DFT results

Within PBEsol, CaCNAs in #160 is found to have an electron effective mass of 1.39 m_e.

ordered Sn0.5Si0.5O2 in #216 was studied in PBEsol, where its electron effective mass equals 0.48 m_e.

Within r2SCAN+D3(BJ), ordered GaSe0.75S0.25 in #156 is found to have an electron effective mass of 0.23 m_e.

CeOS in #216 was studied in PBEsol (remark: doubtful), where its electron effective mass equals 3.65 m_e.

GaYBN3 in P3m1 was studied in PBE, where its electron effective mass equals 0.23 m_e.

Within LDA, Al3PN2 in #36 (uniaxially strained by -4.5% along [001]) is found to have an electron effective mass of 0.36 m_e.

Within r2SCAN+D3(BJ), Ge2CO6 in #21 is found to have an electron effective mass of 0.47 m_e.

CrO3 (chromium trioxide) in #40 (+3% strain along [100], no Poisson relaxation) was studied in r2SCAN (remark: doubtful), where its electron effective mass equals 4.63 m_e.